Computed values

Within DFT-r2SCAN, an O atom (bonded to 1 In, 1 Ga and 1 Zn; 2.85 Å from the defect) at interstitial H (charge -1; as a hydroxyl; nearest metals Zn at 2.3 Å, In at 2.5 Å, Ga at 2.6 Å, In at 2.8 Å and In at 3.4 Å) in a-In–Ga–Zn–O with cation ratio In:Ga:Zn = 3:2:1 (remark: such values missed their lab check; a learned potential made the glass; it may ionize in a larger cell; metals trap two of the electrons, and in HSE06 such forms are almost never as stable as charge +1) is found to have a ¹⁷O QCC (C_Q) of 4.22 MHz and a η (EFG) of 0.88.
Within LAK on r²SCAN geometries, an O atom (bonded to 1 In and 2 Ga; to 2 In and 1 Ga without the defect; 2.68 Å from the defect) at interstitial H (charge -1; as H on metal; nearest metals Ga at 1.6 Å, Zn at 1.7 Å, Ga at 3.1 Å, Ga at 3.1 Å and Ga at 3.1 Å) in underdense amorphous InGaZnO4 of density 5.53 g/cm³ (remark: such values missed their lab check; a learned potential made the glass; usually not the lowest form at this charge) is found to have a ¹⁷O QCC (C_Q) of 3.92 MHz.
An O atom (bonded to 4 In; 2.95 Å from the defect) at interstitial H (charge -1; as H on metal; nearest metals In at 2.0 Å, In at 2.0 Å, In at 2.6 Å, In at 2.8 Å and In at 3.4 Å) in amorphous form of In2O3 was studied in DFT-r2SCAN (remark: such values missed their lab check; a learned potential made the glass; usually not the lowest form at this charge), where its ¹⁷O QCC (C_Q) equals -3.45 MHz and its η (EFG) equals 0.62.
An O atom (bonded to 3 In and 1 Ga; 3.08 Å from the defect) at an O vacancy (charge 0; the missing O was bonded to 3 In; nearest metals In at 1.8 Å, In at 2.0 Å, In at 2.0 Å, Ga at 3.2 Å and In at 3.6 Å) in amorphous In-Ga-O with In:Ga = 1:1 was studied in DFT-r2SCAN (remark: such values missed their lab check; a learned potential made the glass; the sign means little, as η is near 1), where its ¹⁷O QCC (C_Q) equals -1.54 MHz and its η (EFG) equals 0.95.
An O atom (bonded to 3 In; 3.77 Å from the defect) at interstitial H (charge +1; as a hydroxyl; nearest metals In at 2.7 Å, In at 2.7 Å, In at 2.8 Å, In at 3.2 Å and Ga at 3.4 Å) in a-In–Ga–Zn–O with cation ratio In:Ga:Zn = 2:1:1 was studied in DFT-r2SCAN (remark: such values missed their lab check; a learned potential made the glass), where its ¹⁷O QCC (C_Q) equals 5.42 MHz and its η (EFG) equals 0.43.
Within DFT-r2SCAN, an O atom (bonded to 1 Ga and 3 Zn; 3.14 Å from the defect) at an O vacancy (charge 0; the missing O was bonded to 2 Ga and 2 Zn; nearest metals Ga at 1.6 Å, Ga at 1.7 Å, Zn at 2.6 Å, Zn at 2.8 Å and Zn at 3.3 Å) in amorphous Ga-Zn-O with Ga:Zn = 1:2 (remark: such values missed their lab check; a learned potential made the glass; includes a lasting rearrangement of the glass) is found to have a ¹⁷O QCC (C_Q) of 3.09 MHz and a η (EFG) of 0.38.
An O atom (bonded to 4 In; 3.53 Å from the defect) at interstitial H (charge +1; as a hydroxyl; nearest metals In at 2.5 Å, In at 2.6 Å, In at 2.6 Å, In at 2.9 Å and In at 3.1 Å) in a-In–Ga–Zn–O with cation ratio In:Ga:Zn = 10:1:1 was studied in HSE06 on r²SCAN geometries (remark: such values missed their lab check; a learned potential made the glass), where its ¹⁷O QCC (C_Q) equals 2.77 MHz.
Within HSE06 on r²SCAN geometries, an O atom (bonded to 1 In, 1 Ga and 1 Zn; to 2 In, 1 Ga and 1 Zn without the defect; 3.47 Å from the defect) at interstitial H (charge -1; as a hydroxyl; nearest metals Zn at 2.4 Å, Zn at 2.7 Å, In at 2.7 Å, In at 2.7 Å and In at 2.8 Å) in amorphous In-Ga-Zn oxide (In:Ga:Zn = 1:3:6) (remark: such values missed their lab check; a learned potential made the glass; metals trap two of the electrons, and in HSE06 such forms are almost never as stable as charge +1; includes a lasting rearrangement of the glass) is found to have a ¹⁷O QCC (C_Q) of 4.58 MHz.